rhombohedral PbCd5Te5S (R3); PBEsol+D3(BJ); excess enthalpy over a mechanical mixture of R3 PbCd5S6 and R3 PbCd5Te6 10.56 meV per atom